DFT results

rev-vdW-DF2 run on reaction W(cyclo[CCHCHCHCHCH])* → W* + cyclo[CCHCHCHCHCH]* on Si-terminated tetragonal WSi2(112) (remark: this method puts whole depositions too far uphill) finished: reaction energy (each species adsorbed separately) = 1.76 eV
r2SCAN+rVV10 run on clean W(110), reaction Mo(CO)6 → Mo(CO)5* + CO* at a full inhibitor layer of CF3COOH (bound by CF3COOH → C2OF3* + O* + ½ H2; 3.4 per nm²), 1.48 nm² surface unit cell (remark: not checked against measurements; the inhibitors move aside, over an unknown barrier) finished: reaction energy (from the separated reactants to the adsorbed products) = -0.83 eV
r2SCAN+rVV10//rev-vdW-DF2 run on scission of surface-bound CCCHCHCCC into surface-bound CCHCHCC and C2 on Mo(110) (remark: not checked against measurements) finished: reaction energy (each species adsorbed separately) = -0.58 eV
optB88-vdW//rev-vdW-DF2 run on dissociation AlH(acac)* → AlH* + acac* on the Al/Ir-terminated IrAl(110) surface, acac: acetylacetonate (remark: this method puts whole depositions too far uphill; a bond is so stretched that an adsorbate may be little more than its pieces) finished: reaction energy (each species adsorbed separately) = 1.54 eV
optB88-vdW//rev-vdW-DF2 run on the reaction Hf(NH)I4* → Hf(NH)I3* + I* on Hf/N-terminated HfN(100) (remark: this method puts whole depositions too far uphill; the program warned about an electronic state) finished: reaction energy (each species adsorbed separately) = -0.93 eV
r2SCAN+rVV10 run on clean Cu(111), reaction AcOH → OAc* + H* (by O-H scission; AcOH = acetic acid), 0.88 nm² surface unit cell (remark: not checked against measurements) finished: reaction energy (from the separated reactants to the adsorbed products) = -1.16 eV
rev-vdW-DF2//r2SCAN+rVV10 run on clean Ru(0001), reaction [C7H5O]* + HfCl4 → Cl* + [C7H5O]HfCl3* at a full inhibitor layer of benzaldehyde (bound by benzaldehyde → C7H5O* + ½ H2; 2.5 per nm²), 1.57 nm² surface unit cell (remark: not checked against measurements) finished: reaction energy (from the separated reactants to the adsorbed products) = -1.02 eV
rev-vdW-DF2 run on reaction Mo(N(CH3)2)2* → Mo(N(CH3)2)* + N(CH3)2* on Mo/N-terminated β-Mo2N(001) (remark: this method puts whole depositions too far uphill) finished: reaction energy (each species adsorbed separately) = 0.93 eV